{"formula": "Pt (platinum)", "sg": "Fm-3m, #225", "case": "A-step kink (close-packed edge, square microfacet) on (111) terraces, using the kinked (659) surface without reconstruction, kink separation 9.7 Å, terraces of width 9.1 Å", "xc": "r²SCAN+rVV10 on rescaled PBEsol geometries", "remark": "this method missed its lab check", "formation energy per kink [meV]": 171, "average thermal kink spacing estimated at 25 °C for non-interacting kinks [nm]": 110, "average thermal kink spacing estimated at 200 °C for non-interacting kinks [nm]": 9.5, "average thermal kink spacing estimated at 400 °C for non-interacting kinks [nm]": 2.9}
{"formula": "Ir (iridium)", "sg": "Fm-3m, #225", "case": "kink on the close-packed B-type step (triangular microfacet) on the (111) surface, using the kinked (17 19 9) surface without reconstruction, kink separation 12.2 Å, terraces of width 7.8 Å", "xc": "GGA-PBEsol", "remark": "the same calculation in r2SCAN+rVV10 missed its lab check; not converged with the slab's thickness or the k-mesh", "formation energy per kink [meV]": 366, "average thermal kink spacing estimated at 25 °C for non-interacting kinks [nm]": 210000, "average thermal kink spacing estimated at 200 °C for non-interacting kinks [nm]": 1100, "average thermal kink spacing estimated at 400 °C for non-interacting kinks [nm]": 75}